Formula & Space group & System & Functional & Remark & WF [eV] \\
\hline
La2YRhPd2Sn3 & - & (010) film, about 13 Å thick ({10-10} on the underlying hexagonal axes) & SOGGA & - & 2.7 \\
ScPdGa & - & (001) film, about 8 Å thick & r2SCAN & - & 4.3 \\
TaMoO₄ (tantalum molybdenum oxide) & Cmmm, orthorhombic & (100) facet, 10.4 Å thick & HSE06 & - & 4.1 \\
OsAl2 & I4/mmm & (101) surface, 8.9 Å film & HSE12 & doubtful & 4.4 \\